{"formula": "tetragonal YbNi2As2", "sg": "#139", "xc": "r²SCAN", "lattice constant a [Å]": 4.005, "density [g/cm³]": 9.204, "mean distance to the nearest neighbour [Å]": 2.487, "shortest distance from Ni to its first shell of neighbours [Å]": 2.332, "longest distance from Ni to its first shell of neighbours [Å]": 2.332}